## a-SiN:H with 20 at.% H (Si₄₄N₆₂H₂₆ model), reaction Si-N + H2S → Si-SH + H-N of one molecule with one Si-N bond, at one 1.79 Å bond picked for a low transition state, for a low product and as typical, with the attacked Si bonded to 1 H and 3 N, and the leaving N to 1 H and 2 Si at angles of 109° and 136° to the bond, in the product
r2SCAN+rVV10 results
remark: the glass is a bond-switching model
distance from the attacked Si to the leaving N: 2.62 Å
distance from the attacked Si to the molecule's S: 2.15 Å
distance from the molecule's S to the transferred H: 2.73 Å
distance from the leaving N to the transferred H: 1.02 Å

## amorphous Si₃N₄ network, reaction Si-N + H2S → Si-SH + H-N of one molecule with one Si-N bond, at one 1.81 Å bond picked as typical, with the attacked Si bonded to 4 N, and the leaving N to 3 Si at angles of 114° and 125° to the bond, in the product
r2SCAN+rVV10 results
remark: a learned potential made the glass; other bonds change too
distance from the attacked Si to the leaving N: 2.87 Å
distance from the attacked Si to the molecule's S: 2.34 Å
distance from the molecule's S to the transferred H: 3.58 Å
distance from the leaving N to the transferred H: 1.03 Å

## a-SiCN:H (39 at.% H, Si₃₆N₂₂C₂₈H₅₄), reaction Si-N + H2 → Si-H + H-N of one molecule with one Si-N bond, at one 1.77 Å bond picked as typical, with the attacked Si bonded to 1 N and 3 C, and the leaving N to 3 Si at angles of 113° and 119° to the bond, with the molecule beside it, before it reacts
r2SCAN+rVV10 results
remark: the glass is a bond-switching model
distance from the attacked Si to the leaving N: 1.77 Å
distance from the attacked Si to the molecule's attacking H: 6.04 Å
distance from the molecule's attacking H to the transferred H: 0.75 Å
distance from the leaving N to the transferred H: 5.49 Å

## H-containing amorphous SiOCN (11 at.% H, simulated as Si₄₀O₄₀N₁₈C₁₀H₁₄), reaction Si-N + H2 → Si-H + H-N of one molecule with one Si-N bond, at one 1.77 Å bond picked as typical, with the attacked Si bonded to 1 O, 2 N and 1 C, and the leaving N to 3 Si at angles of 107° and 122° to the bond, with the molecule beside it, before it reacts
r2SCAN+rVV10 results
remark: the glass is a bond-switching model
distance from the attacked Si to the leaving N: 1.78 Å
distance from the attacked Si to the molecule's attacking H: 2.40 Å
distance from the molecule's attacking H to the transferred H: 0.73 Å
distance from the leaving N to the transferred H: 2.28 Å